formula	space group	system	functional	result
TmAuGa2	Cmcm, no. 63	-	DFT (r2SCAN)	ρ_calc 11.31 g/cm³; energy relative to competing phases -3 meV per atom; DOS(EF) 0.33 per eV per atom
Pd5Al2Si	Pbam, no. 55	nitrogen in an interstitial position (N_i)	DFT (r2SCAN)	N binding energy (one added atom) -1.34 eV; effective volume of one added nitrogen atom 9.6 Å³; M_tot(host cell + one N atom) − M_tot(host cell) 0.00 μ_B
La3Sb2S	Fddd, no. 70	-	r2SCAN+rVV10	volume 31.5 Å^3/atom
Cu3TaSe3S	R3m	-	DFT (r2SCAN)	computed band-gap energy 1.82 eV